K2Mo3O10 (potassium trimolybdate) (space group #15) by r2SCANh → E_f -2.17 eV atom⁻¹